Computed values

InAgPdMg (space group F-43m) by r2SCAN => mean density of states in a window of roughly ±0.2 eV centred on E<sub>F</sub> 0.281 states/eV per atom, average v<sub>F</sub> 12.54 10⁵ m/s, isotropically averaged Drude plasma energy 8.162 eV, direction-averaged ρλ 9.328 10⁻¹⁶ Ω m²
WTi<sub>3</sub>N<sub>2</sub> (space group Imma) by PBEsol => average volume per atom 12.0 Å^3/atom
ReWS<sub>3</sub>Te (space group P3m1), under +3.38% shear between [0001] and [1-100] by optB86b-vdW => mean density of states in a window of roughly ±0.2 eV centred on E<sub>F</sub> 0.360 states/eV per atom, energy difference ΔE with respect to the unstrained lattice 0.904 meV per atom, shear stress 0.414 GPa
InAlY<sub>2</sub>I<sub>8</sub> (space group P-1) by LDA (remark: without LO-TO splitting) => top zone-centre optical mode 191 cm-1
Ga<sub>8</sub>PAs<sub>3</sub>Sb<sub>4</sub> (space group R3m) by r2SCAN => formation energy from the elements -0.30 eV per atom
Hg<sub>2</sub>SiSe<sub>4</sub> (space group I-4) by PBEsol => Debye temperature derived from elastic moduli 183.3 K
chalcopyrite AlAgS<sub>2</sub> (space group I-42d), -1.2% (001) biaxial strain by PET-OMAD-S (machine-learned potential) => lowest Γ-point phonon frequency excluding acoustic modes (imaginary reported as negative) 33.43 cm-1, average lattice thermal conductivity at 300 K 1.129 W/(m K), lattice thermal conductivity perpendicular to the c axis at 300 K 1.121 W/(m K), c-axis lattice thermal conductivity at 300 K 1.144 W/(m K), average κ<sub>L</sub> at 300 K (isotopically pure) 1.133 W/(m K)
BeCdPb2P4 (space group I-4) by TASK => m<sub>e</sub>* 0.20 m₀